Ti at the Σ5 CSL twist boundary on the (001) plane of fcc Cu, solute in place of Cu, solute density per area 1.56 nm⁻² by LDA (remark: the functionals differ on the solute's moment) → magnetic moment of the Ti solute 0.00 μB